DFT results

Formula & System & Method & Remark & Result \\
\hline
carbon-doped oxide (SiCOH) with two CH3 for every three Si (amorphous Si$_{27}$C$_{18}$O$_{45}$H$_{54}$ model) & reaction Si-O + H2S → Si-SH + H-O of one molecule with one Si-O bond, at one 1.64 Å bond picked for a low product, with the attacked Si bonded to 3 O and 1 C, and the leaving O to 2 Si at an angle of 134° to the bond, at the transition state & r²SCAN+rVV10 & the glass is a bond-switching model & distance between the attacked Si and the leaving O 1.89 Å; d(Si–S) between the attacked atom and the S from the molecule 2.67 Å; d(S_molecule–H_transferred) 1.83 Å; r(leaving O···transferred H) 1.06 Å \\
a-SiO$_{2}$ with a low mass density & reaction Si-O + H2O → Si-OH + H-O of one molecule with one Si-O bond, with the unreacted molecule near a typical 1.63 Å bond between the Si to be attacked (4 O neighbors) and the leaving O (2 Si neighbors, bond angle 127°) & r²SCAN+rVV10 & the glass is a bond-switching model & distance between the attacked Si and the leaving O 1.63 Å; d(Si–O) between the attacked atom and the O from the molecule 4.31 Å; d(O_molecule–H_transferred) 0.97 Å; r(leaving O···transferred H) 2.32 Å \\